Computed values

the (100) Fe3 Ir8 surface (space group C2/m) (4.1 Å thick film) was studied in HSE06 (remark: doubtful: it includes the strain energy of another functional's geometry), where its surface energy γ equals 3.07 J m-2.
The (100) surface of Y2VAsO8 (space group I-4m2) (3.5 Å film) was studied in r²SCAN, where its surface energy γ equals 0.75 J m-2.
Within r²SCAN, the (101) Bi1 F2 Sr2 surface (space group I4/mmm) (7.8 Å thick film) is found to have a surface energy γ of 0.68 J m-2.
Within HSE06, the (11-20) Ag2 Ca4 Ga1 In1 surface (space group R-3m) (5.2 Å thick film) (remark: doubtful: it includes the strain energy of another functional's geometry) is found to have a surface energy γ of 0.61 J m-2.